First-principles data

At the DFT (r2SCAN) level, MgNi2P in Cmcm shows an electric field gradient Vzz at Mg of 0.48 ×10²¹ V/m², a quadrupole asymmetry parameter for magnesium of 0.11, a modulus of the magnesium nuclear quadrupole coupling e²Qq/h of 2.30 MHz, a Mg NQR frequency ν_NQR (highest line) of 0.689 MHz, an electric field gradient Vzz at Ni of -1.72 ×10²¹ V/m² and a quadrupole asymmetry parameter for nickel of 0.45.
According to hybrid DFT (HSE06), AuRh2Y in P4/mmm, #123 has a calculated band gap of 0.0 eV.
At the DFT (r2SCAN) level, Zn2Pt2ScCa in P-3m1, #164 shows an imaginary dielectric function ε2 (interband only) at 3 eV of 13 and an imaginary dielectric function ε2 (interband only) at 5 eV of 5.5.
According to DFT (r2SCAN), La2Rh3Si in R-3m has a worst-axis ρ0λ of 16.7 ×10⁻¹⁶ Ω m².
At the DFT (r2SCAN) level, TaCaAsO6 in P-31c, #163 shows an average Bader volume per Ca atom of 12.4 Å^3, an average Bader volume per Ta atom of 9.1 Å^3, an average Bader volume per As atom of 5.8 Å^3 and an average Bader volume per O atom of 14.1 Å^3.
According to r2SCAN+U+rVV10 shifted to the HSE06 gap, MnMgI4 in R-3m, #166 has an absorption threshold for vertical transitions at α = 1 μm⁻¹ of 4.38 eV, a calculated onset energy in excess of the band gap Eg of 1.10 eV, an absorption threshold for vertical transitions at α = 10 μm⁻¹ of 4.97 eV, an absorption coefficient at 589 nm from direct transitions of 0.00 per μm and a theoretical maximum power conversion efficiency of a 0.5 μm thick solar cell from direct absorption of 0.0 %.
According to DFT (r2SCAN), Zn2Mo3N in P4_132, #213 (remark: metallic, and in good metals electrons carry most of the heat) has a B/G ratio of 2.17, a vl of 6.50 km s⁻¹, a vt of 3.48 km s⁻¹, a mean acoustic wave velocity of 3.88 km s⁻¹, a θ_Debye of 492 K and a lower limit of lattice thermal conductivity of 1.4 W/m-K.
At the r2SCAN+U level, CeVO4 in I41/amd shows a first-neighbor distance r(V–O) of 1.71 Å and a first-neighbor distance r(Ce–O) of 2.44 Å.
At the DFT (r2SCAN) level, Rh2Ni2La3Si4 in Immm, #71 shows a lanthanum 5d density of states at the Fermi energy per eV per lanthanum atom of 0.61, a lanthanum 4f density of states at the Fermi energy per eV per lanthanum atom of 0.088, a nickel 3d density of states at the Fermi energy per eV per nickel atom of 0.64, a rhodium 4d density of states at the Fermi energy per eV per rhodium atom of 0.52 and a silicon 3p density of states at the Fermi energy per eV per silicon atom of 0.53.
At the r2SCAN shifted to the HSE06 gap level, CdHCl in P2_1/c, #14 shows an index of refraction at 589 nm for light polarized perpendicular to the ab-plane of 1.98, a n (E ∥ a, λ = 589 nm) of 2.06 and a refractive index nb at 589 nm of 2.33.
At the r2SCAN+rVV10 level, C12H11Fe2NO8S2 in P-1, #2 shows an electric field gradient Vzz at N of -12.3 ×10²¹ V/m², a quadrupole asymmetry parameter for nitrogen of 0.02, a modulus of the nitrogen nuclear quadrupole coupling e²Qq/h of 6.09 MHz and a N NQR frequency ν_NQR (highest line) of 4.60 MHz.
According to DFT (r2SCAN), Rb2NaC2O6 in R-3m, #166 has a density of states at the Fermi level of 0.64 per eV per atom.